We ran HSE06 on r2SCAN+rVV10 geometries on wurtzite AlN with 8.33% Er on the cation sublattice (zero stress, one Al44Er4N48 special quasirandom structure (SQS)) (remark: this method missed its lab check; 4f levels left out) and found that its theoretical band gap Eg (counting any defect levels) is 5.03 eV.

When perovskite-structured SrTiO3 ((001)-oriented film, in-plane lattice constants fixed to those of LaNiO3, space group I4cm) is calculated with HSE06 on r2SCAN+rVV10 geometries (remark: not checked against measurements), the theoretical band gap Eg is 3.74 eV.

When tetragonal (P42/nmc) Hf0.5Zr0.5O2 doped with 18.8 at.% Sn (cation basis) (zero stress, one Hf13Zr13Sn6O64 special quasirandom structure (SQS)) is calculated with r2SCAN+rVV10 (remark: not checked against measurements), the theoretical band gap Eg (counting any defect levels) is 4.38 eV.

When a bilayer of α-In2Se3 (fourfold side down) on α-In2Se3 (fourfold side up) in AcBbA CbBaC stacking (stacking written from the bottom layer up, anion sites capitalized) is calculated with LDA (remark: not checked against measurements), the theoretical band gap Eg is 0.46 eV.

We ran LDA on rutile TiO2 ((101) film strained 50% of the way to the lattice of SnO2, space group P1) (remark: not checked against measurements; its symmetry isn't settled) and found that its theoretical band gap Eg is 1.88 eV.

When rs-AlN with 12.5% Zr and 4.17% charge-compensating vacancies on the cation sites (zero stress, one Al40Zr6N48 special quasirandom structure (SQS)) is calculated with HSE06 on r2SCAN+rVV10 geometries (remark: this method missed its lab check), the theoretical band gap Eg (counting any defect levels) is 3.14 eV.

We ran HSE06 on r2SCAN+rVV10 geometries on polar o-ZrO2 with 3.12% of the cations replaced by Ca and 1.56% of the O sites left vacant as compensation (film constrained in plane to the (001) net of the polar phase, biaxially strained by -3%, own lowest-energy orientation, alloy modeled by one Zr31CaO63 SQS) (remark: not checked against measurements) and found that its theoretical band gap Eg (counting any defect levels) is 5.09 eV.

We ran r2SCAN+rVV10 on wurtzite AlN with 4.17% B and 4.17% Gd on the cation sublattice (zero stress, one Al44B2Gd2N48 special quasirandom structure (SQS)) (remark: the same calculation in HSE06 missed its lab check; 4f levels left out) and found that its theoretical band gap Eg (counting any defect levels) is 4.52 eV.

We ran HSE06 on r2SCAN+rVV10 geometries on polar o-Hf0.5Zr0.5O2 with 12.5% of the cations replaced by Nd and 3.12% of the O sites left vacant as compensation (stress-free, single Hf14Zr14Nd4O62 special quasirandom structure, lowest-barrier path found without constraints for polarization reversal in 32 formula units) (remark: 4f levels left out) and found that its theoretical band gap Eg (at the transition state) is 4.99 eV.

When polar orthorhombic (Pca21) ZrO2 with La on 6.25% of the cation sites and compensating vacancies on 1.56% of the O sites ((111) film at -2% biaxial strain, one quasi-random Zr30La2O63 cell) is calculated with HSE06 on r2SCAN+rVV10 geometries (remark: not checked against measurements), the theoretical band gap Eg (counting any defect levels) is 5.07 eV.

When Sn-substituted perovskite BaTiO3 (3 Sn on Ti sites per 8 formula units) (single stress-free SQS cell, Cm) is calculated with DD-PBE0 on r2SCAN+rVV10 geometries (remark: not checked against measurements), the theoretical band gap Eg is 4.38 eV.

When a bilayer of WSSe (S-W-Se from the bottom) on WSSe (Se-W-S from the bottom) in AbA BaB stacking (stacking written from the bottom layer up, anion sites capitalized) is calculated with rev-vdW-DF2 with spin-orbit coupling (remark: not checked against measurements), the theoretical band gap Eg is 1.05 eV.